Computed values

* a free-standing (110) film of 6 cation layers cut from tetragonal (P42/nmc) ZrO2, indexed on a 3.6 × 3.6 × 5.2 Å cell, with 1 HCl taken up on each face per 26 Å² cell: PBEsol on r2SCAN+rVV10 geometries (remark: not checked against measurements; the film left that phase as it relaxed, and what it became depends on the search; sensitive to the arrangement of H) magnitude of the difference between its faces' vacuum levels 0.00 eV
* freestanding (010)-oriented monoclinic HfO$_2$ (P21/c) thin film with a thickness of 6 cation layers, after adsorption of 1 HCl per 26 Å² on each of the two surfaces: LDA on r2SCAN+rVV10 geometries (remark: not checked against measurements; sensitive to the arrangement of H) magnitude of the difference between its faces' vacuum levels 0.00 eV
* substrate-free Hf$_{0.5}$Zr$_{0.5}$O$_2$ film with a thickness of 6 cation layers, cut parallel to the (010) plane of the polar Pca21 crystal, polar axis along c, alternating Hf and Zr planes, 4 H$_2$O adsorbed per 27 Å² surface cell on each side: LDA on r2SCAN+rVV10 geometries (remark: not checked against measurements; some molecules are loosely bound and turn easily; sensitive to the arrangement of H) magnitude of the difference between its faces' vacuum levels 0.01 eV
* freestanding (001)-oriented rutile TiO$_2$ (P42/mnm) film 10 cation layers thick, 2×2 slab model with a 84 Å² cross section, 4 NH$_3$ added to each of its two faces: PBEsol on r2SCAN+rVV10 geometries (remark: not checked against measurements; sensitive to the arrangement of H) magnitude of the difference between its faces' vacuum levels 0.01 eV